DFT results

According to DFT-LDA, tetragonal Mn2C [I4/mcm, no. 140] (at the lattice parameters of Mn2B) has a magnetization M of 0.28 μB per atom.

According to PBEsol+SOC, rhombohedral In2PbFeCl6 [R-3, no. 148] has a magnetization M of 0.40 μB per atom.

According to DFT (PBEsol), Ni7Li3 [C2/m] has a magnetization M of 0.29 μB per atom.

According to r2SCAN meta-GGA, tetragonal Mn4FePtNi4 [P4mm, no. 99] (under biaxial strain of +0.8% in the (001) plane) has a magnetization M of 2.16 μB per atom.

According to LAK, tetragonal Fe6SnGe [P4/mmm, no. 123] has a magnetization M of 2.03 μB per atom.

At the MS-B86bl level, rhombohedral RhO2 [R-3m, no. 166] (at the lattice parameters of CoO2) shows a magnetization M of 0.32 μB per atom.

According to PBE+U, triclinic TlFeSi3O8 [P-1, no. 2] has a magnetization M of 0.00 μB per atom.

At the r2SCAN+SOC level, tetragonal Pb2FeTaO6 [P4/mmm, no. 123] (under biaxial strain of -3.6% in the (110) plane) (remark: not the ground state) shows a magnetization M of 0.48 μB per atom.

At the MVS level, cubic FeCu7 [Fm-3m, no. 225] (remark: not the ground state) shows a magnetization M of 0.40 μB per atom.

At the HSE06 hybrid DFT level, Sc2RuAlO6 [R-3] shows a magnetization M of 0.10 μB per atom.

At the HSE06 hybrid DFT level, rhombohedral ZnFeCr3AlSe8 [R3m, no. 160] (remark: not the ground state) shows a magnetization M of 0.93 μB per atom.

According to HSE06 hybrid DFT, Ca2Ti2As2OCl2 [I4/mmm] (-1.5% biaxial strain in the (001) plane) has a magnetization M of 0.21 μB per atom.